Calculated properties

Crystal, Symmetry, Method, "Electrons per atom (filled shells, Pb 6s)", "Band centre from the valence band top (filled shells, Pb 6s) [eV]", "Electrons per atom (filled shells, Pb 6p)", "Band centre from the valence band top (filled shells, Pb 6p) [eV]", "Electrons per atom (filled shells, Sc 3d)", "Band centre from the valence band top (filled shells, Sc 3d) [eV]"
PbSc2NpO8, Cmmm, DFT-r2SCAN, 0.9, -7.37, 0.8, -3.83, 1.1, -2.88